DFT results

With harmonic phonons (r2SCAN, with PBEsol+U's Born charges), we obtain for HoFeO3 (space group Pnma) (element: O) a root-mean-square displacement of O along one axis at 0 K by r2SCAN of 0.0544 Å and a root-mean-square displacement of O along one axis at 298 K by r2SCAN of 0.075 Å.